First-principles data

AlN, Ca substituting for Al neighboring Ti substituting for Al, charge -1, spin 1/2, about Cs symmetry, nucleus: N with 3 Al at 1.86 to 1.87 Å and 1 Ti at 2.05 Å, 2.05 Å from the atom with the most spin
functional: r2SCAN on HSE06 geometries
remark: in a test radical the isotropic part was over 25% off the all-electron value
¹⁴N Fermi contact hyperfine constant: -1.60 MHz
dipolar hyperfine coupling T of ¹⁴N (A∥ = A_iso + 2T): 1.28 MHz